Simulation summary

With r2SCAN+U, we obtain for Cs2LiPuI5 (Cmc21) a nearest-neighbour bond length d(Li–I) of 2.69 Å, a nearest-neighbour bond length d(Pu–I) of 3.20 Å and a nearest-neighbour bond length d(Cs–I) of 3.76 Å.
Calculations on Al$_{3}$Co (Cmcm, #63) with r2SCAN yield a nearest-neighbour bond length d(Co–Al) of 2.42 Å.
With r2SCAN+U, we obtain for Cu$_{2}$InO$_{6}$Ru (C2/c, #15) a nearest-neighbour bond length d(Ru–O) of 1.85 Å, a nearest-neighbour bond length d(Cu–O) of 1.87 Å and a nearest-neighbour bond length d(In–O) of 2.13 Å.
With r2SCAN, we obtain for Mg$_{4}$RuY (Cmmm, #65) a nearest-neighbour bond length d(Mg–Ru) of 2.71 Å, a nearest-neighbour bond length d(Y–Ru) of 2.92 Å and a first-neighbor distance r(Mg–Mg) of 3.02 Å.
With r2SCAN, we obtain for Pd$_{7}$Zn (I4/mmm, #139) a first-neighbor distance r(Pd–Pd) of 2.72 Å and a nearest-neighbour bond length d(Pd–Zn) of 2.72 Å.
With r2SCAN, we obtain for Ra$_{4}$CmIr$_{3}$O$_{12}$ (C2/m, #12) a nearest-neighbour bond length d(Ir–O) of 1.94 Å, a Cm–O nearest-neighbor distance of 2.26 Å and a nearest-neighbour bond length d(Ra–O) of 2.93 Å.
With r2SCAN+rVV10, we obtain for TlBiIn2Br6 (P21/c) a nearest-neighbour bond length d(Bi–Br) of 2.86 Å, a nearest-neighbour bond length d(In–Br) of 3.13 Å and a nearest-neighbour bond length d(Tl–Br) of 3.24 Å.
Calculations on In$_{8}$MgSr$_{2}$ (P4/mmm, #123) with r2SCAN yield a nearest-neighbour bond length d(Mg–In) of 2.96 Å, a first-neighbor distance r(In–In) of 3.20 Å and a nearest-neighbour bond length d(Sr–In) of 3.36 Å.